* amorphous SiO₂ surface bearing 4.1 OH groups per nm², reaction [CO2]H* + RuO4 → [CO2]ORuO2(OH)* at a full inhibitor layer of HCOOH (bound by HCOOH + OH* → CHO2* + H2O; 4.1 per nm²), 1.45 nm² of surface per supercell: optB88-vdW//r2SCAN+rVV10 (remark: not checked against measurements; an unconfirmed saddle; one patch of a glass that a learned potential made; the slab has a lower form) apparent activation energy relative to the separated reactants 0.13 eV, reaction barrier from the adsorbed state 0.88 eV